Simulation summary

We ran GGA-PBEsol on Cu2GaGeLa (100) in P4/nmm, No. 129 (8.4 Å thick film) and found that its work function is 4.02 eV.
We ran HSE on AlNbO7Sc2 (010) in Cm, No. 8 (4.4 Å thick film) and found that its ionization energy is 6.55 eV.
When AcBrFI in R3m, No. 160 is calculated with HSE06+D3(BJ) (remark: doubtful), the hole mass (harmonic mean over directions) is 0.939 m_e.
We ran r²SCAN on Pt substituting for Pd in PdTl2 in I4/mcm (1 in 8) and found that its density of states within about 0.4 eV of the Fermi level is 0.410 states/eV per atom.
When UPtGa in P-62m is calculated with PET-OMat-S (machine-learned potential), the volume is 19.6 Å³ per atom.
We ran vdW-DF-cx+U on Al2Ga2Mn3O12Y in C2/m, No. 12 (remark: not the ground state) and found that its largest spin moment on one atom is 3.870 μB.
We ran rVV10 on a sheet of MnTe2S6 in C2/m (1 layer) (remark: doubtful: the gap is so narrow that the bands may be inverted) and found that its hole mass (harmonic mean over directions) is 0.747 m_e.
When IrNi3Pt3 in R-3, No. 148 is calculated with PET-OMat-S (machine-learned potential), the lowest optical phonon at the zone centre (negative if imaginary) is 92.33 cm⁻¹.
We ran BLYP on AgBiSr (11-20) in R-3m, No. 166 (7.5 Å thick film) (remark: doubtful: it includes the strain energy of another functional's geometry) and found that its surface energy is 0.46 J/m².
We ran r2SCAN+rVV10 on Al2IrLa in R3m, No. 160 and found that its density of states within about 0.4 eV of the Fermi level is 0.636 states/eV per atom.
We ran HSE on the point defect Ni_Ge^× in GeNi5S2 in I4/mmm, No. 139 (32-atom host supercell) (remark: doubtful: the cells may be in different spin or electronic states, so their differences needn't come from the stated change) and found that its density of states within about 0.4 eV of the Fermi level is 0.165 states/eV per atom and its net spin moment of the cell is 5.982 μB.
When 2H-NiO3Sr is calculated with HSE, the volume is 11.9 Å³ per atom.
We ran GGA-PBEsol on MnNi2Zn in Fm-3m, No. 225 and found that its density of states within about 0.4 eV of the Fermi level is 0.616 states/eV per atom, its spin polarisation near the Fermi level is -22.01 % and its largest spin moment on one atom is 3.252 μB.
When the point defect Pb_Zr in Hf2N4TiZr in P4/mmm, No. 123 (1 out of 4) is calculated with PET-MAD-S 1.6 (machine-learned potential), the substitution energy is 7.44 eV.
We ran r²SCAN on Ag7Cu3 (010) in Amm2, No. 38 (6.0 Å thick film) (remark: doubtful) and found that its density of states within about 0.2 eV of the Fermi level is 0.329 states/eV per atom.
When Ba3Ga2 (110) in C2/c, No. 15 (18.4 Å thick film) is calculated with r²SCAN, the surface energy is 0.41 J/m².
When GeO4Ra2 in I4/mmm, No. 139 is calculated with HSE, the computed smallest direct gap is 4.146 eV.
When the (110) surface of HfZr3N4 in P4/mmm (6.8 Å film) is calculated with HSE, the computed band gap is 0.00 eV.
When the point defect H_i^× in AgMg2Sc3 in P4/mmm, No. 123 (24-atom host supercell) is calculated with LDA, the density of states within about 0.4 eV of the Fermi level is 1.069 states/eV per atom.
We ran r2SCAN-L on MoSi2-type AlCr2 and found that its density of states within about 0.4 eV of the Fermi level is 0.770 states/eV per atom.
We ran GGA-PBEsol on the point defect V_Sr^× (10-fold site) in Au2NSr4 in I4/mmm, No. 139 (35-atom host supercell) and found that its density of states within about 0.4 eV of the Fermi level is 0.504 states/eV per atom.
We ran HSE on Si substituting for Al in La4AgZn2Al in R-3m (1 in 4) and found that its substitution energy is -0.43 eV.
We ran r²SCAN on MgBeCd2Te4 in Cm and found that its formation energy is -0.62 eV per atom.
We ran LDA on the point defect As_Si in Al2CaSi2 in P63/mmc, No. 194 (1 out of 12) and found that its density of states within about 0.4 eV of the Fermi level is 0.189 states/eV per atom.